Simulation summary

Crystal & Space group & System & Theory & Result & measured \\
\hline
orthorhombic GaCuSeTe & #24 & - & HSE06 & ρ 5.673 g/cm3; average nearest-neighbor distance ⟨d_NN⟩ 2.494 angstrom; cell length a 5.845 angstrom; cell parameter along the b axis 5.894 angstrom; lattice constant c 11.55 angstrom; average bond length from Ga to its 4 closest atoms 2.536 angstrom & - \\
diamond (C) & - & uniaxial strain ε = -1% along [110] & r2SCAN & ρ 3.558 g/cm3; average nearest-neighbor distance ⟨d_NN⟩ 1.534 angstrom; shortest center-to-vertex distance in the C coordination polyhedron 1.534 angstrom; longest C bond length in the first coordination shell 1.543 angstrom; avg. transverse strain ε_T 0.060 % & unstrained C (diamond, Fd-3m): density 3.52 g/cm³ (natural) \\
tetragonal AgAuPdSr & #119 & - & r2SCAN & ρ 10.03 g/cm3; average nearest-neighbor distance ⟨d_NN⟩ 3.066 angstrom; cell length a 4.393 angstrom; lattice constant c 8.556 angstrom; average of the 12 shortest interatomic distances from the Sr site 3.080 angstrom & - \\
LaPdGeO & P4/nmm & - & r2SCAN & ρ 7.645 g/cm3; average nearest-neighbor distance ⟨d_NN⟩ 2.177 angstrom; cell length a 4.193 angstrom; lattice constant c 8.251 angstrom; mean first-shell distance at the O site 1.963 angstrom & - \\
orthorhombic WNb2HfP4 & #25 & - & r2SCAN & ρ 8.716 g/cm3; average nearest-neighbor distance ⟨d_NN⟩ 2.529 angstrom; cell length a 3.332 angstrom; cell parameter along the b axis 3.336 angstrom; lattice constant c 11.52 angstrom; average of the 6 shortest interatomic distances from the Hf site 2.592 angstrom & - \\
rhombohedral WTa4 & #166 & - & r2SCAN & ρ 17.19 g/cm3; average nearest-neighbor distance ⟨d_NN⟩ 2.789 angstrom; cell length a 4.627 angstrom; lattice constant c 14.18 angstrom; average of the 14 shortest interatomic distances from the Ta site 3.023 angstrom & - \\
Ta2AlW6Ti3 & Imm2 & - & r2SCAN & ρ 13.87 g/cm3; average nearest-neighbor distance ⟨d_NN⟩ 2.686 angstrom; cell length a 4.501 angstrom; cell parameter along the b axis 9.627 angstrom; lattice constant c 9.037 angstrom; average bond length from Ta to its 14 closest atoms 2.958 angstrom & - \\
ZnCd3SSeTe2 & Cm & - & HSE06 & ρ 5.417 g/cm3; average nearest-neighbor distance ⟨d_NN⟩ 2.544 angstrom; cell length a 8.713 angstrom; cell parameter along the b axis 8.798 angstrom; lattice constant c 7.524 angstrom; β (conventional cell) 125.2 deg & - \\